{"formula": "amorphous InGaZnO4 of low density (4.75 g/cm³)", "case": "In atom (bonded to 5 O at 2.05 to 2.29 Å), defect-free, quenched sample 4", "xc": "HSE06 on r2SCAN geometries", "remark": "such values missed their lab check, which had only other elements; a learned potential made the glass", "quadrupole coupling C_Q of ¹¹⁵In [MHz]": 378}
{"formula": "amorphous In-Ga-Zn oxide (In:Ga:Zn = 2:1:1)", "case": "In atom (bonded to 6 O; 3.14 Å from the defect) at interstitial H (charge -1; as H on metal; nearest metals Ga at 1.9 Å, In at 2.0 Å, Zn at 2.5 Å, In at 3.0 Å and In at 3.1 Å)", "xc": "LAK on r2SCAN geometries", "remark": "such values missed their lab check, which had only other elements; a learned potential made the glass; usually not the lowest form at this charge", "quadrupole coupling C_Q of ¹¹⁵In [MHz]": -102}
{"formula": "amorphous InGaZnO_x (In/Ga/Zn molar ratio 3/1/1)", "case": "In atom (bonded to 5 O at 2.09 to 2.22 Å), sample 1, generated by quenching, no defect introduced", "xc": "r2SCAN with semicore states", "remark": "such values missed their lab check, which had only other elements; a learned potential made the glass", "quadrupole coupling C_Q of ¹¹⁵In [MHz]": 135}
{"formula": "amorphous In2O3 (a-In2O3)", "case": "In atom (bonded to 5 O; 3.38 Å from the defect) at interstitial H (charge -1; as H on metal; nearest metals In at 2.0 Å, In at 2.0 Å, In at 2.6 Å, In at 2.8 Å and In at 3.4 Å)", "xc": "HSE06 on r2SCAN geometries", "remark": "such values missed their lab check, which had only other elements; a learned potential made the glass; usually not the lowest form at this charge", "quadrupole coupling C_Q of ¹¹⁵In [MHz]": 325}
{"formula": "amorphous In-Zn oxide (In:Zn = 1:2)", "case": "In atom (bonded to 5 O at 2.03 to 2.35 Å), defect-free, quenched sample 2", "xc": "HSE06 on r2SCAN geometries", "remark": "such values missed their lab check, which had only other elements; a learned potential made the glass", "quadrupole coupling C_Q of ¹¹⁵In [MHz]": 271}
{"formula": "amorphous InGaZnO_x (In/Ga/Zn molar ratio 1/3/2)", "case": "In atom (bonded to 5 O; 2.56 Å from the defect) at interstitial H (charge +1; as a hydroxyl; nearest metals Ga at 2.5 Å, In at 2.6 Å, Zn at 2.7 Å, Ga at 2.9 Å and Ga at 3.3 Å)", "xc": "LAK on r2SCAN geometries", "remark": "such values missed their lab check, which had only other elements; a learned potential made the glass", "quadrupole coupling C_Q of ¹¹⁵In [MHz]": -129}
{"formula": "amorphous indium-zinc oxide (2:1 In:Zn)", "case": "In atom (bonded to 5 O; to 6 O without the defect; 3.25 Å from the defect) at an O vacancy holding one H (charge -1; as H on metal; the missing O was bonded to 3 In; nearest metals In at 2.0 Å, In at 2.0 Å, In at 2.2 Å, In at 3.3 Å and In at 3.8 Å)", "xc": "DFT-r2SCAN", "remark": "such values missed their lab check, which had only other elements; a learned potential made the glass; the structure isn't a minimum in HSE06; it may ionize in a larger cell; metals trap two of the electrons, and in HSE06 such forms are almost never as stable as charge +1; includes a lasting rearrangement of the glass", "quadrupole coupling C_Q of ¹¹⁵In [MHz]": -290, "field-gradient asymmetry η": 0.25}
{"formula": "amorphous indium-gallium oxide (3:1 In:Ga)", "case": "In atom (bonded to 6 O; 2.72 Å from the defect) at an O vacancy holding one H (charge -1; as H on metal; the missing O was bonded to 3 In and 1 Ga; nearest metals In at 2.1 Å, Ga at 2.2 Å, In at 2.5 Å, In at 2.7 Å and In at 3.7 Å)", "xc": "HSE06 on r2SCAN geometries", "remark": "such values missed their lab check, which had only other elements; a learned potential made the glass; it may ionize in a larger cell; metals trap two of the electrons, and in HSE06 such forms are almost never as stable as charge +1", "quadrupole coupling C_Q of ¹¹⁵In [MHz]": 311}